Calculated properties

Q: What does r2SCAN give for a neutral Sb-on-Au antisite in SrAu4Sb (F-43m) (24-atom cell)?
A: The mean radial shift ⟨Δr⟩ of the defect's first neighbours (negative if inward) is 0.069 angstrom and the largest atomic shift in the host crystal is 0.347 angstrom.

Task: estimate the BEEF-vdW result for the orthorhombic Zr2BN (001) surface (Cmcm) (4.8 Å film).
Answer: WF 3.56 eV

Task: estimate the PBEsol result for the orthorhombic ordered Ga0.2Al0.8N (001) surface (Immm) (7.2 Å film).
Answer: specific surface energy 3.38 J/m²

Q: What does PBEsol give for a neutral N-site vacancy (V_N) (site 2 of 7) in monoclinic In8N7As (Pm) (32-atom cell, from the pure elements)?
A: The defect formation energy is 1.58 eV.

Task: estimate the r2SCAN result for a neutral Ga-on-P antisite defect (Ga_P) (next to 4 Ga) in trigonal InGa2Al3P6 (P3m1) (48-atom cell) (remark: doubtful).
Answer: calculated largest spacing between adjacent energy levels near the Fermi level 0.661 eV

Task: estimate the SCAN+rVV10 result for the (010) surface of BeCdSe2 (Pmc21) (13.9 Å film) (remark: doubtful: it includes the strain energy of another functional's geometry).
Answer: specific surface energy 0.54 J/m²

Task: estimate the optB86b-vdW result for the tetragonal Sc3SnO (100) surface (P4/mbm) (12.3 Å film) (remark: doubtful: it includes the strain energy of another functional's geometry).
Answer: specific surface energy 1.47 J/m²

Task: estimate the HSE06 result for a neutral Ge-site vacancy (V_Ge) (site 1 of 2) in a sheet of ordered Sn0.5Ge0.5Se (32-atom cell) (remark: doubtful: the k-mesh, or the interpolation on it, may be too coarse).
Answer: ionization energy 4.75 eV